DFT results

compound; symmetry; system; theory; result
LiCaMg2; P4/mmm; +2.4% biaxial strain in the (001) plane; PBE; "lattice parameter a 3.702 Å; lattice parameter c 7.778 Å; ρ_calc 1.490 g/cc; average nearest-neighbor distance 3.170 Å; distance from calcium to the closest atom in its first coordination shell 3.478 Å; longest Ca–neighbour distance in the first coordination sphere 3.889 Å"
GeO4Ti; F-43m, cubic; pressurized to 1.5 GPa; r2SCAN; "lattice parameter a 8.125 Å; ρ_calc 2.285 g/cc; distance from titanium to the closest atom in its first coordination shell 1.791 Å; longest Ti–neighbour distance in the first coordination sphere 1.791 Å; ΔV/V -1.361 %"